Computed values

The (10-10) face of GeHfO4 (space group P63mc, no. 186) (5.2 Å thick film) was studied in SCAN (remark: doubtful: it includes the strain energy of another functional's geometry), where its surface energy equals 1.26 J/m2.

The (110) surface of InAlN2 (space group I-42d) (10.0 Å film) was studied in HSE06@PBE, where its electron affinity equals 4.06 eV.

Within HSE06, CdSiCS (space group P3m1, no. 156) is found to have a calculated smallest direct gap of 1.773 eV.

Ge4SnSiN8 (space group P1, no. 1) was studied in PBE, where its density equals 5.470 g/cm³, its mean distance to the nearest neighbour equals 1.830 Å, its lattice constant a equals 5.997 Å, its lattice constant b equals 6.000 Å, its lattice constant c equals 6.002 Å and its mean distance from Si to its 4 nearest neighbours equals 1.768 Å.

Within PBE+D3(BJ), InGaSe3 (indium gallium selenide) (space group R3m, no. 160) is found to have a formation energy of -0.53 eV/atom.

Within PBE+D3(BJ), an ultrathin sheet of 1T-platinum diselenide (space group P-3m1, no. 164) (N = 3 layers) is found to have a cleavage energy of 0.74 J/m2.

Within HSE06@PBE, the (100) face of CaCdF4 (calcium cadmium fluoride) (space group C2/m, no. 12) (12.5 Å thick film) is found to have a calculated band gap of 6.49 eV.

The (010) surface of PtAu3 (space group C2/m) (5.7 Å film) was studied in PBEsol, where its surface energy equals 1.51 J/m2.

Within PBE, the (100) face of In3P2As (space group I-4m2, no. 119) (8.5 Å thick film) is found to have an ionization energy of 5.08 eV.

Within LDA, a neutral H interstitial in Nb2Cr2CN (space group P21/m) (24-atom cell, from the pure elements) (remark: doubtful: it includes the strain energy of another functional's geometry) is found to have a formation energy of -0.43 eV.

hcp In (space group P63/mmc) was studied in r²SCAN, where its lattice constant a equals 3.337 Å and its lattice constant c equals 5.481 Å.

CsRbGa2S4 (space group C2) was studied in PET-OMat-S (machine-learned potential), where its volume equals 31.8 Å³/atom.

The (100) face of TiNbGeSi3 (space group C2, no. 5) (6.3 Å thick film) was studied in PBEsol, where its surface energy equals 2.09 J/m2.

KSc3VP4 (space group P-43m) was studied in LDA (remark: doubtful), where its density of states within about 0.4 eV of the Fermi level equals 0.936 states/eV per atom.

A neutral S vacancy (site 3 of 4) in Hf3ZrS8 (space group P-3m1) (36-atom cell, from the pure elements) was studied in PET-OMat-S (machine-learned potential) (remark: doubtful: it includes the strain energy of another functional's geometry), where its formation energy equals 3.24 eV.

An ultrathin sheet of Ge2Sb2Se5 (space group P-3m1, no. 164) (layer count 1) was studied in r²SCAN, where its electron affinity equals 4.54 eV.